Simulation summary

Compound; Space group; System; Functional; Remark; Result
AgS2; Cc; -; DFT-r2SCAN; -; "average Bader volume of Ag 21.2 Å^3; average Bader volume of S 21.9 Å^3"
Nb2CuGa3; P63/mmc; -; DFT-r2SCAN; metallic, and in good metals electrons carry most of the heat; "Pugh's ductility index (B/G) 1.59; compressional wave velocity 6.03 km s⁻¹; transverse speed of sound 3.52 km s⁻¹; mean acoustic wave velocity 3.91 km s⁻¹; ΘD 474 K; κph,min 1.2 W/mK"
La2AsTe; R-3m; -; r²SCAN+rVV10; -; volume per atom 32 Å^3/atom
EuWF6; C2/m; 151Eu Mössbauer spectrum; DFT-r2SCAN; -; Eu isomer shift δ (vs. EuF3) -10.0 mm/s
alpha-Zr2O(PO4)2; -; -; DFT-r2SCAN; -; "elastic constant C11 129 GPa; elastic constant C12 77.0 GPa; elastic constant C13 24.2 GPa; elastic constant C22 389 GPa; elastic constant C23 57.9 GPa; elastic constant C33 138 GPa"
BaY2S4; Cmcm; -; r²SCAN+rVV10; -; volume per atom 26 Å^3/atom
Au3Ge4; C2/m; -; DFT-r2SCAN; -; electronic DOS at the Fermi energy 0.32 per eV per atom
RbCeGeS4; P21/m; -; r²SCAN+rVV10 shifted to the HSE06 gap; -; "zero-frequency electronic refractive index 2.04; high-frequency dielectric constant 4.17; refractive index at a wavelength of 589 nm 2.09; birefringence in the long-wavelength limit 0.072; birefringence value (Δn) at λ = 589 nm 0.082; Vd 30"
Nd2MoC2; P42/mnm; -; DFT-r2SCAN; -; "R at λ = 450 nm 42 %; R at λ = 550 nm 43 %; R at λ = 633 nm 47 %; R at λ = 650 nm 48 %"
KUSiO5; C2/c; -; DFT-HSE06; -; calculated minimum vertical gap between the valence and conduction bands 3.94 eV
PtAuF6; P-1; -; DFT-HSE06; -; highest Au on-site moment magnitude within atom-centered spheres 0.62 Bohr magnetons
Fr2PtH4; I4/mmm; -; r²SCAN+rVV10; -; "energy above the hull (EAH) 6 meV/atom; volumetric mass density 6.24 g cm⁻³; DFT+SOC formation energy -0.427 eV atom⁻¹"